Computed values

PET-OMat-S (machine-learned potential) run on ordered Sc0.4Ga0.4Al0.2N (I4mm) (remark: without LO-TO splitting) finished: ω_max(Γ) = 743 1/cm
optB88-vdW run on Zn3Ag (P-6m2) finished: calculated electronic band gap = 0.00 eV; vs lab value: Ag0.25Zn0.75 (alloy, P63/mmc): band gap 0 eV (a metal, no gap)
PBE+D3(BJ) run on ordered SnBr0.5I1.5 (P3m1) finished: average volume per atom = 38.7 Å3/atom
GGA-PBEsol run on TiSi3O8 (Cmmm), -1.6% equibiaxial strain in (100) finished: average electron effective mass = 1.70 mₑ
GGA-PBE run on Ti3CoPd2Ge3 (Amm2), -0.5% uniaxial strain along [100] finished: length of lattice vector a = 3.713 Å, unit-cell edge length b = 11.48 Å, length of lattice vector c = 6.400 Å, density ρ = 7.709 g cm⁻³, average nearest-neighbour interatomic distance = 2.496 Å, shortest Pd–neighbor distance in the first coordination shell = 2.503 Å
MACE-MPA-0 (machine-learned potential) run on MnAg7As4 (P-42m) finished: min. optical phonon freq. at Γ (imag. as negative) = -50.43 1/cm
GGA-PBEsol run on lithium metatitanate (Immm) finished: density ρ = 3.576 g cm⁻³, average nearest-neighbour interatomic distance = 1.972 Å, length of lattice vector a = 2.907 Å, unit-cell edge length b = 3.946 Å, length of lattice vector c = 8.884 Å, Li-site bond length averaged over the 6 nearest neighbours = 2.082 Å; vs lab value: Li2TiO3 (C2/c): density 3.43 g/cm³
Stillinger-Weber (force field) run on ordered WSe0.5Te1.5, ultrathin sheet, +3% in-plane uniaxial strain perpendicular to the shortest lattice vector finished: min. optical phonon freq. at Γ (imag. as negative) = 90.12 1/cm